With SevenNet-l3i5+D3(BJ) (machine-learned potential), we obtain for the neutral point defect Cl(i) in AgLi2Cl3 in Immm, no. 71 (30-atom cell, from the pure elements) an E_f of 0.5 eV.
Calculations on the neutral point defect V(O) in rutile-type silicon dioxide (24-atom cell, Si-rich) with MACE-MPA-0 (machine-learned potential) yield an E_f of 3.4 eV.
Calculations on the neutral point defect V(Al) (4-fold site) in Al3La3N2O6 in Cm, no. 8 (28-atom cell, from the pure elements) with r2SCAN (remark: doubtful: it includes the strain energy of another functional's geometry) yield an E_f of 8.6 eV.
Calculations on the neutral point defect O(i) in ordered Sn0.125Ge0.875 in P-43m, no. 215 (32-atom cell, Ge-rich) with PBE yield an E_f of -1.4 eV.
Calculations on the neutral point defect C(i) in ZnMg3N in R-3m, no. 166 (40-atom cell, from the pure elements) with PET-OMAD-S (machine-learned potential) yield an E_f of 1.9 eV.
Calculations on the neutral point defect Pt(Hf) in NiPtHf2Ge2 in P-4m2, no. 115 (24-atom cell, from the pure elements) with PBE yield an E_f of 3.8 eV.
With vdW-DF-C09, we obtain for the neutral point defect V(O) (4-fold site) in Hf2LaKO6 in I-42m, no. 121 (40-atom cell, from the pure elements) (remark: doubtful: it includes the strain energy of another functional's geometry) an E_f of 7.1 eV.
With PBE, we obtain for the neutral point defect V(Se) (next to 1 Bi and 5 Sb) in a sheet of BiSb3Se3Te3 (20-atom cell, from the pure elements) an E_f of 1.7 eV.